crystal & system & functional & remark & mean length of the S-Si bonds to the surface [Å] & mean Bader charge of a molecule's largest adsorbed fragment [e] & change in the cell's dipole moment from the uninhibited surface (positive if its positive end points outward) [e Å] \\
\hline
amorphous SiO2 with 4.1 OH per nm² & inhibitor layer of hexanethiol (bound by HexSH + OH* → C6H13S* + H2O), 1.45 nm² cell, 0.7 molecules per nm² & r2SCAN+rVV10 & one patch of a glass that a learned potential made; the slab has a lower form; this layer may not form & 2.09 & -0.68 & -0.14 \\